First-principles data

Calculations on NbO₄Zr in P4/nbm with MACE-MPA-0 (machine-learned potential) yield an atomic volume of 11.5 A^3/atom. With DFT (PBE), we obtain for C₂Si₃Sn₅ in Cm a density of states N(E) averaged over approximately EF ± 0.2 eV of 0.357 states/eV per atom.